[r2SCAN meta-GGA] Ta6NiPt3 [Amm2, #38] (remark: without LO-TO splitting): highest zone-center phonon frequency = 182 cm⁻¹
[PET-OMAD-S (machine-learned potential)] RbScO2 [P6_3/mmc, #194] (remark: without LO-TO splitting): highest zone-center phonon frequency = 594 cm⁻¹
[SOGGA] ordered Mg0.25Hg0.75Se0.25Te0.75 [R3m, #160], +1.6% biaxial strain in the (0001) plane, other dimensions held (remark: without LO-TO splitting): highest zone-center phonon frequency = 248 cm⁻¹
[PET-OMat-S (machine-learned potential)] ordered AlAs0.5P0.5 [C222, #21] (remark: without LO-TO splitting): highest zone-center phonon frequency = 423 cm⁻¹
[SevenNet-0 (machine-learned potential)] CrRh3 [P6_3/mmc, #194] (remark: without LO-TO splitting): highest zone-center phonon frequency = 248 cm⁻¹
[rigid-ion Morse (force field)] alpha-hexacelsian (BaAl2Si2O8) (remark: without LO-TO splitting): highest zone-center phonon frequency = 991 cm⁻¹
[PET-MAD-S 1.6+D3(BJ) (machine-learned potential)] Sn3H12GaN [R3m] (remark: without LO-TO splitting): highest zone-center phonon frequency = 2066 cm⁻¹
[DFT-LDA] ScAlO3 [P2_1/m, #11] (remark: without LO-TO splitting): highest zone-center phonon frequency = 813 cm⁻¹
[GFN1-xTB (tight binding)] Ga3AlAs3Sb [Amm2] (remark: without LO-TO splitting): highest zone-center phonon frequency = 292 cm⁻¹
[DFT (PBEsol)] FeB [Cmcm], +2.4% biaxial strain in the (001) plane (remark: without LO-TO splitting): highest zone-center phonon frequency = 771 cm⁻¹
[HSE06 hybrid DFT] CaZn2SiAs [I4mm, #107] (remark: without LO-TO splitting): highest zone-center phonon frequency = 289 cm⁻¹
[DFT (PBEsol)] Mg2Rh4ZnSi [P4/mmm] (remark: without LO-TO splitting): highest zone-center phonon frequency = 371 cm⁻¹
[DFT (PBEsol)] Ta2Ti3C2N3 [P-6m2, #187] (remark: without LO-TO splitting): highest zone-center phonon frequency = 684 cm⁻¹
[r2SCAN+rVV10] SiSb2Se4 [R-3m, #166] (remark: without LO-TO splitting): highest zone-center phonon frequency = 260 cm⁻¹
[DFT (PBEsol)] ScAg5 [P4/mmm, #123] (remark: without LO-TO splitting): highest zone-center phonon frequency = 203 cm⁻¹
[rVV10] TiSn2Se6 [C2/m, #12], -3% biaxial strain in the (001) plane (remark: without LO-TO splitting): highest zone-center phonon frequency = 251 cm⁻¹
[PET-OMat-S (machine-learned potential)] AgHg2BS4 [I-4, #82], on the lattice of AgHg2BSe4 (remark: without LO-TO splitting): highest zone-center phonon frequency = 483 cm⁻¹
[DFT (PBEsol)] KGeP [R3m, #160] (remark: without LO-TO splitting): highest zone-center phonon frequency = 352 cm⁻¹
[r2SCAN+D3(BJ)] CaGa2SiN4 [I-42m, #121], at 12 GPa (remark: without LO-TO splitting): highest zone-center phonon frequency = 923 cm⁻¹
[PET-OMAD-S (machine-learned potential)] MgTi5 [P-6m2, #187], at 10 GPa (remark: without LO-TO splitting): highest zone-center phonon frequency = 333 cm⁻¹
[DFT (PBEsol)] ordered PbBe2S1.5Se1.5 [P3m1, #156], on the lattice of Hg2Be4S3Se3 (remark: without LO-TO splitting): highest zone-center phonon frequency = 624 cm⁻¹
[PET-OMAD-S (machine-learned potential)] TaAu5 [C2/m, #12] (remark: without LO-TO splitting): highest zone-center phonon frequency = 161 cm⁻¹
[HSE06 hybrid DFT] ordered Mg0.2Cd0.8S [R3m, #160], -3.6% biaxial strain in the (11-20) plane (remark: without LO-TO splitting): highest zone-center phonon frequency = 388 cm⁻¹
[DFT (PBEsol)] Mg5S2Te3 [I-4m2], +5.4% shear strain between [110] and [001] (remark: without LO-TO splitting): highest zone-center phonon frequency = 331 cm⁻¹